First-principles data

crystal & case & functional & remark & total energy with respect to the perovskite phase [meV per formula unit] \\
\hline
defect pyrochlore phase of BiScO3 & stress-free & r2SCAN+rVV10 & not checked against measurements; the defect-pyrochlore cell is partly reconstructed; the defect-pyrochlore cell's phonons weren't tested & 577.2 \\